| Compound | Space group | Case | Functional | Result |
|---|---|---|---|---|
| hexagonal ZrW2 | P63/mmc, hexagonal | - | SevenNet-0 (machine-learned potential) | shear modulus (Hill average) 42.33 GPa; Young's modulus (Hill average) 119.1 GPa; elastic constant C11 268.4 GPa; elastic constant C12 180.7 GPa; elastic constant C13 180.8 GPa; elastic constant C33 290.7 GPa |
| Ga4SbN3 | P63mc | - | GFN1-xTB (tight binding) | shear modulus (Hill average) 33.04 GPa; Young's modulus (Hill average) 86.90 GPa; elastic constant C11 117.8 GPa; elastic constant C12 52.77 GPa; elastic constant C13 57.40 GPa; elastic constant C33 136.3 GPa |
| tetragonal Mg2HgZnS4 | I-42m, tetragonal | - | PET-OMat-S+D3(BJ) (machine-learned potential) | shear modulus (Hill average) 19.76 GPa; Young's modulus (Hill average) 53.58 GPa; elastic constant C11 78.69 GPa; elastic constant C12 55.60 GPa; elastic constant C13 53.97 GPa; elastic constant C33 73.73 GPa |
| orthorhombic Pd5Mn | Cmmm, orthorhombic | - | PET-OMat-S (machine-learned potential) | shear modulus (Hill average) 50.64 GPa; Young's modulus (Hill average) 136.3 GPa; Poisson's ratio (Hill average) 0.346; longitudinal speed of sound in a polycrystal 4.475 km/s; transverse speed of sound in a polycrystal 2.173 km/s; elastic Debye temperature 293.8 K |
| monoclinic Hg4Mg2SeTe5 | Cm, monoclinic | - | PET-MAD-S 1.6 (machine-learned potential) | shear modulus (Hill average) 12.44 GPa; Young's modulus (Hill average) 33.77 GPa; Poisson's ratio (Hill average) 0.358; longitudinal speed of sound in a polycrystal 2.955 km/s; transverse speed of sound in a polycrystal 1.391 km/s; elastic Debye temperature 144.2 K |
| rhombohedral FeIn2SnO6 | R3, rhombohedral | - | SevenNet-l3i5 (machine-learned potential) | shear modulus (Hill average) 45.42 GPa; Young's modulus (Hill average) 122.6 GPa; elastic constant C11 226.3 GPa; elastic constant C12 126.5 GPa; elastic constant C13 91.50 GPa; elastic constant C33 172.2 GPa |
| rhombohedral Na2Cd2PSb | R3m, rhombohedral | - | PBEsol | shear modulus (Hill average) 20.16 GPa; Young's modulus (Hill average) 52.10 GPa; elastic constant C11 64.89 GPa; elastic constant C12 32.20 GPa; elastic constant C13 26.63 GPa; elastic constant C33 75.17 GPa |
| TlYbBr3 | Pm-3m | on the lattice of CsYbBr3 | MACE-MPA-0 (machine-learned potential) | shear modulus (Hill average) 8.82 GPa; Young's modulus (Hill average) 22.93 GPa; elastic constant C11 43.46 GPa; elastic constant C12 6.85 GPa; elastic constant C44 5.15 GPa; Poisson's ratio (Hill average) 0.299 |